{"formula": "Ru(0001) with 1 ML of H in fcc hollow sites", "case": "reaction BuSH → SH* + C4H9* (BuSH = butanethiol), 1.01 nm² supercell, gas pressure 10 Pa", "xc": "transition-state theory on r²SCAN+rVV10", "remark": "this method missed its lab check on sticking probabilities; with estimated vibrations", "log10 of the prefactor of the reaction from the adsorbed state in s⁻¹ (250 °C)": 12.0, "log10 of the rate constant of the reaction from the adsorbed state in s⁻¹ (250 °C)": -2.2}
{"formula": "polar orthorhombic (Pca21) Hf0.5Zr0.5O2 with Ge on 6.25% of the cation sites", "case": "(111) film at -1% biaxial strain, one quasi-random Hf15Zr15Ge2O64 cell", "xc": "r²SCAN+rVV10", "remark": "not checked against measurements", "lattice constant a [Å]": 5.261, "lattice constant b [Å]": 4.993, "lattice constant c [Å]": 5.030}
{"formula": "gas-phase dissociative ionization e⁻ + BMe2(NMe2) → BMe(NMe2)⁺ + CH3 + 2 e⁻", "xc": "r²SCAN-D4//ωB97X-D3(BJ)", "remark": "not checked against measurements", "thermochemical threshold energy at 0 K [eV]": 9.77}
{"formula": "near-interfacial V_O in an amorphous SiO2/InGaZnO4 bilayer, both layers amorphous", "case": "5.6 Å from interface 1 in a-SiO2, coordinated by 2 Si", "xc": "TASK", "remark": "one site in one model; not converged with the cell's size; the same calculation in HSE06 missed its lab check", "transition level above valence band of amorphous InGaZnO4 (+2/+1) [eV]": 2.46}
{"formula": "single interstitial Cu atom in a-SnO2", "case": "EF = Eg/2 above the VBM", "xc": "HSE06 on r²SCAN geometries", "remark": "not checked against measurements; a learned potential made the glass", "most stable charge state [e]": 2}
{"formula": "gas-phase ion-pair formation e⁻ + GaMe(SMe) → GaMe⁺ + SMe⁻ + e⁻", "xc": "CCSD(T)//ωB97X-D3(BJ)", "remark": "not checked against measurements", "thermochemical threshold energy at 0 K [eV]": 7.87}
{"formula": "SrNi12B6", "sg": "R-3m", "case": "r2SCAN structure", "xc": "HSE", "product ρλ of resistivity and mean free path (constant mean free path, along a) [×10⁻¹⁶ Ω m²]": 15.2, "product ρλ of resistivity and mean free path (constant mean free path, along c) [×10⁻¹⁶ Ω m²]": 15.6, "product ρλ of resistivity and mean free path (constant mean free path, from the conductivity's mean over directions) [×10⁻¹⁶ Ω m²]": 15.4}
{"formula": "In4AsP3", "sg": "P-43m", "case": "silicon-on-phosphorus substitution, ordered alloy, chemical potentials referenced to the elemental phases", "xc": "rev-vdW-DF2 with HSE06 band edges", "remark": "not checked against measurements", "formation energy with Fermi level in mid gap [eV]": 1.53, "most stable charge with Fermi level in mid gap [e]": -1}